Calculated properties

| crystal | space group | case | method | result | expt. |
|---|---|---|---|---|---|
| tetragonal AlTi₁₄NbO₃₂ (aluminum titanium niobium oxide) | I4̄m2 | no spin | r2SCAN+U | theoretical density 3.93 g/cm^3 | - |
| tetragonal GeSe₂ | P4₂/nmc | - | r2SCAN+rVV10 | theoretical density 4.89 g/cm^3; signed distance to the hull of all other phases (positive above) 27 meV atom⁻¹; atomization energy per atom 3.43 eV atom⁻¹ | GeSe2 (orthorhombic): density = 4.345 g/cm³; GeSe2 (phase not stated): cohesive energy = 3.14 eV per atom (heats of formation) |
| cubic K₂CuAlF₆ (potassium copper aluminum fluoride) | Fm3̄m | - | r2SCAN+rVV10 | theoretical density 3.65 g/cm^3; signed distance to the hull of all other phases (positive above) 80 meV atom⁻¹; atomization energy per atom 4.57 eV atom⁻¹ | - |
| orthorhombic La₂HfTe₄Se | Pnma | - | r2SCAN+rVV10 | theoretical density 7.45 g/cm^3; atomization energy per atom 5.14 eV atom⁻¹ | - |
| KGe3P3 | C2/m | - | r2SCAN+rVV10 | theoretical density 3.50 g/cm^3; signed distance to the hull of all other phases (positive above) 27 meV atom⁻¹; atomization energy per atom 3.62 eV atom⁻¹ | - |
| monoclinic ordered Bi₂Se₂.₅S₀.₅ | Cm | no spin | r2SCAN+rVV10 | theoretical density 7.06 g/cm^3; atomization energy per atom 3.03 eV atom⁻¹ | - |
| monoclinic Sc₃C₂ (scandium carbide) | C2/m | - | r2SCAN meta-GGA | theoretical density 3.34 g/cm^3; signed distance to the hull of all other phases (positive above) 45 meV atom⁻¹; atomization energy per atom 6.04 eV atom⁻¹; density of states at the Fermi energy 0.19 per eV per atom | - |
| orthorhombic Ta-Pd-Hg compound Ta₃Pd₆Hg₂ | Immm | - | r2SCAN+rVV10 | theoretical density 14.21 g/cm^3; signed distance to the hull of all other phases (positive above) 22 meV atom⁻¹; atomization energy per atom 5.19 eV atom⁻¹; density of states at the Fermi energy 0.51 per eV per atom | - |
| HgGaS2Cl | I-4 | - | r2SCAN+rVV10 | theoretical density 4.99 g/cm^3; signed distance to the hull of all other phases (positive above) 43 meV atom⁻¹; atomization energy per atom 2.94 eV atom⁻¹ | - |
| Hf3As3Te | I-43m | - | r2SCAN meta-GGA | theoretical density 9.29 g/cm^3; signed distance to the hull of all other phases (positive above) 11 meV atom⁻¹; atomization energy per atom 5.32 eV atom⁻¹; density of states at the Fermi energy 0.34 per eV per atom | - |
| hexagonal Ti-Co-Al compound Ti₂CoAl₃ | P6₃/mmc | - | r2SCAN meta-GGA | theoretical density 4.42 g/cm^3; signed distance to the hull of all other phases (positive above) 51 meV atom⁻¹; atomization energy per atom 4.61 eV atom⁻¹; density of states at the Fermi energy 0.44 per eV per atom | - |
| tetragonal Ni-Pt-Sn compound NiPt₂Sn₆ | I4/mmm | - | r2SCAN meta-GGA | theoretical density 9.81 g/cm^3; signed distance to the hull of all other phases (positive above) 14 meV atom⁻¹; atomization energy per atom 4.28 eV atom⁻¹; density of states at the Fermi energy 0.33 per eV per atom | - |
| orthorhombic Cu-Al compound Cu₉Al | Pbcm | - | r2SCAN meta-GGA | theoretical density 8.43 g/cm^3; signed distance to the hull of all other phases (positive above) 64 meV atom⁻¹; atomization energy per atom 3.88 eV atom⁻¹; density of states at the Fermi energy 0.29 per eV per atom | - |
| orthorhombic NiP (nickel phosphide) | Cmc2₁ | - | r2SCAN meta-GGA | theoretical density 6.01 g/cm^3; signed distance to the hull of all other phases (positive above) 24 meV atom⁻¹; atomization energy per atom 4.48 eV atom⁻¹; density of states at the Fermi energy 0.27 per eV per atom | - |
| monoclinic Ru₃Rh₂ZnSi₄ (ruthenium rhodium zinc silicide) | C2/m | - | r2SCAN meta-GGA | theoretical density 9.07 g/cm^3; signed distance to the hull of all other phases (positive above) 74 meV atom⁻¹; atomization energy per atom 5.59 eV atom⁻¹; density of states at the Fermi energy 0.20 per eV per atom | - |
| cubic Na₄Ge₂Se | Fd3̄m | - | r2SCAN meta-GGA | theoretical density 2.78 g/cm^3; signed distance to the hull of all other phases (positive above) 68 meV atom⁻¹; atomization energy per atom 2.69 eV atom⁻¹ | - |
| tetragonal TaReC (tantalum rhenium carbide) | P4/nmm | - | r2SCAN meta-GGA | theoretical density 16.98 g/cm^3; atomization energy per atom 8.13 eV atom⁻¹; density of states at the Fermi energy 0.322 per eV per atom | - |
| rhombohedral Sr₆O₅Cl₂ | R3̄m | - | r2SCAN+rVV10 | theoretical density 4.42 g/cm^3; signed distance to the hull of all other phases (positive above) 113 meV atom⁻¹; atomization energy per atom 5.11 eV atom⁻¹ | - |
| Cu2HgO4 | P-1 | - | r2SCAN meta-GGA | theoretical density 7.07 g/cm^3; signed distance to the hull of all other phases (positive above) 79 meV atom⁻¹; atomization energy per atom 3.29 eV atom⁻¹ | - |
| trigonal Zr-Ti-Tc compound ZrTiTc | P3m1 | - | DFT (PBEsol) | theoretical density 7.75 g/cm^3; signed distance to the hull of all other phases (positive above) 108 meV atom⁻¹; density of states at the Fermi energy 0.81 per eV per atom | - |
| orthorhombic ZnFe₇Si₄O₁₆ | Pmn2₁ | - | r2SCAN+U | theoretical density 4.45 g/cm^3; signed distance to the hull of all other phases (positive above) 10 meV atom⁻¹ | - |
| orthorhombic Y-Pd-Ag-Hg compound YPd₄AgHg | Cmmm | - | r2SCAN meta-GGA | theoretical density 11.18 g/cm^3; signed distance to the hull of all other phases (positive above) 23 meV atom⁻¹; atomization energy per atom 3.96 eV atom⁻¹; density of states at the Fermi energy 0.22 per eV per atom | - |
| Er6PdCl10 | P-1 | - | r2SCAN+rVV10 | theoretical density 5.43 g/cm^3 | - |
| Ag2Hg2SiSe3S2 | Cc | - | r2SCAN meta-GGA | theoretical density 6.26 g/cm^3; signed distance to the hull of all other phases (positive above) 43 meV atom⁻¹; atomization energy per atom 2.81 eV atom⁻¹ | - |